Calculated properties

monoclinic CSO3ClF3 (P21/c, No. 14) | r2SCAN+rVV10 | mean Bader basin volume (C) 1.8 Å³ | mean Bader basin volume (S) 5.3 Å³ | mean Bader basin volume (Cl) 28.3 Å³ | mean Bader basin volume (O) 16.5 Å³ | mean Bader basin volume (F) 14.6 Å³
orthorhombic LiTbO2 (Pnma, No. 62) | r2SCAN meta-GGA | mean Bader basin volume (Li) 3.1 Å³ | mean Bader basin volume (Tb) 14.1 Å³ | mean Bader basin volume (O) 16.5 Å³
tetragonal Ni9SiSb2 (P4/mmm, No. 123) | r2SCAN meta-GGA | mean Bader basin volume (Ni) 11.0 Å³ | mean Bader basin volume (Si) 11.2 Å³ | mean Bader basin volume (Sb) 16.0 Å³
monoclinic CsRbAu2ZrTe4 (P2, No. 3) | r2SCAN+rVV10 | mean Bader basin volume (Cs) 37.1 Å³ | mean Bader basin volume (Rb) 29.9 Å³ | mean Bader basin volume (Au) 28.2 Å³ | mean Bader basin volume (Zr) 16.2 Å³ | mean Bader basin volume (Te) 41.8 Å³